Calculated properties

## ZrNi4Cu (F-43m), neutral Zr-on-Cu antisite, 24-atom cell, from the pure elements
PBEsol results
formation enthalpy: -0.54 eV

## ScZr2N3, (10-10) film, about 11 Å thick ({211} on the underlying cubic axes)
PBEsol results
work function φ: 3.99 eV

## Cu₂CrSe₄ (P4̄2m)
HSE06 results
calculated max. energy gap near EF: 0.843 eV
calculated energy gap between occupied and unoccupied states: 0.843 eV

## Ta5W4Pt (P4/mmm)
r2SCAN results
ΔHf: -0.19 eV/atom

## CoPt₃Cu₃Ni (C2)
EAM (force field) results
cell volume per atom: 12.3 Å³ per atom

## Sc2PdAg (Fm-3m)
HSE06 results
density of electronic states g(E) within roughly 0.2 eV on either side of the Fermi level: 0.591 states/eV per atom
average band velocity magnitude at EF: 6.560 10⁵ m/s

## In₃GaSe₂S₂ (P3m1), Sn incorporated on the In sublattice (site 4 of 6), 1 in every 18 substituted
LDA results
remark: doubtful: it includes the strain energy of another functional's geometry
energy of substitution: 1.41 eV

## In₂Al₃P₂As₃ (C2)
r²SCAN+SOC results
remark: doubtful: it includes the strain energy of another functional's geometry
ΔHf: -0.56 eV/atom

## NpNi₂Ge₂(100) slab (I4/mmm), 4.0 Å slab
PBEsol results
remark: not the ground state
density of electronic states g(E) within roughly 0.2 eV on either side of the Fermi level: 1.790 states/eV per atom
spin polarization P close to the Fermi level: 58.26 %

## RbScIn₂Cl₆ (R3), Zn incorporated on the In sublattice (site 2 of 2), 1 in every 6 substituted
PBEsol results
mean dopant-site bond length (CN = 6): 2.915 Å
atomic volume change ΔΩ/Ω0: -5.206 %

## Ca₂SnSe₄(010) slab (Pbam), 5.8 Å slab
HSEsol results
electron affinity: 3.97 eV

## Au₆Ag₂Zn₃ (C2/m), Mg incorporated on the Ag sublattice, 1 in every 6 substituted
r²SCAN+SOC results
remark: doubtful: it includes the strain energy of another functional's geometry
energy of substitution: -1.13 eV

## AgCuHgSnS4 (I-4), In substituting for Sn, 1 in 4
r2SCAN results
energy of substitution: -0.31 eV

## Ti₅Ge₃ (P6₃/mcm), Au incorporated on the Ti sublattice (15-fold site), 1 in every 20 substituted
PBEsol results
density of electronic states g(E) within roughly 0.4 eV on either side of the Fermi level: 0.730 states/eV per atom

## Al₃AsSb₂ (P6₃mc)
PBEsol results
cell volume per atom: 27.1 Å³ per atom

## NiAs-type PdTe(112̄0) slab, 6.2 Å slab
LDA results
remark: doubtful
density of electronic states g(E) within roughly 0.2 eV on either side of the Fermi level: 0.492 states/eV per atom

## Hf2VCN2 (P3m1)
PBEsol+DMFT results
largest local d moment surviving at long times in the paramagnet: 0.400 μB
largest instantaneous d-shell magnetic moment: 1.848 μB

## A15 Mo₃Al, Pb incorporated on the Al sublattice, 1 in every 8 substituted
r2SCAN results
lattice parameter a: 4.974 Å
mean dopant-site bond length (CN = 12): 2.851 Å
atomic volume change ΔΩ/Ω0: 1.744 %

## Fr₂TeS₂ (Cmc2₁)
PBEsol results
Voigt–Reuss–Hill shear modulus: 9.10 GPa
E_Hill: 22.75 GPa
Poisson's ratio (Voigt–Reuss–Hill average): 0.250
vL (polycrystal): 2.145 km s⁻¹
transverse elastic wave velocity in the polycrystal: 1.239 km s⁻¹

## Cd₄Hg₃S₅Se₂ (Cm), As incorporated on the S sublattice (site 4 of 5), 1 in every 15 substituted
r2SCAN results
lattice parameter a: 7.314 Å
lattice constant b: 4.222 Å
c-axis lattice parameter: 24.34 Å
mean dopant-site bond length (CN = 4): 2.561 Å
atomic volume change ΔΩ/Ω0: 0.354 %

## Na2PbMnCl6 (R3), Cr substituting for Mn, 1 in 4
HSE06 results
net spin magnetic moment per cell: 19 μB
highest spin magnetic moment among all atomic sites: 4.575 μB

## Ga4NP3 (P3m1), (11-20) surface, 7.4 Å film
HSE06 results
calculated smallest valence-to-conduction band gap at the same k-point: 2.289 eV

## BaCuGa₃ (I4mm), neutral Cu vacancy, 25-atom supercell
LDA results
density of electronic states g(E) within roughly 0.4 eV on either side of the Fermi level: 0.441 states/eV per atom

## KMnF₃ (Pnma), Ni incorporated on the Mn sublattice, 1 in every 8 substituted
r²SCAN+rVV10 results
remark: not the ground state
net spin magnetic moment per cell: 37 μB
highest spin magnetic moment among all atomic sites: 4.435 μB

## Ag₂Cu(101) slab (P4/nmm), 8.2 Å slab
LDA results
remark: doubtful: it includes the strain energy of another functional's geometry
γ_surf: 1.41 J/m²

## CoAl₃ (P6₃/mmc)
BEEF-vdW results
density of electronic states g(E) within roughly 0.2 eV on either side of the Fermi level: 0.207 states/eV per atom
Voigt–Reuss–Hill shear modulus: 65.49 GPa
E_Hill: 167.7 GPa
single-crystal elastic constant C11: 226.8 GPa
single-crystal elastic constant C12: 130.5 GPa
single-crystal elastic constant C13: 37.93 GPa

## TaV₂N(001) slab (C2/m), 8.4 Å slab
LDA results
remark: doubtful: it includes the strain energy of another functional's geometry
γ_surf: 3.98 J/m²

## Mg₂AuSn (P4/mmm)
MS-B86bl results
remark: doubtful: it includes the strain energy of another functional's geometry
ΔHf: -0.43 eV/atom

## TaMo₃Se₄S₂Te₂ (Cm)
rev-vdW-DF2 results
remark: doubtful: it includes the strain energy of another functional's geometry
energy of mixing ΔE_mix (reference states: TaMo₃Se₆Te₂ and TaMo₃S₆Te₂, both in space group Cm): 0.985 meV/atom

## CrGaB2O6 (R-3), Si substituting for B, 1 in 8
HSE06 results
remark: doubtful
calculated max. energy gap near EF: 1.920 eV

## LaRhSn₃(100) slab (I4mm), 7.1 Å slab
PET-MAD-S 1.6 (machine-learned potential) results
γ_surf: 0.86 J/m²

## Co2AlSi2 (P-3m1), Ga substituting for Co, 1 in 12
TM results
remark: doubtful: it includes the strain energy of another functional's geometry
energy of substitution: 2.35 eV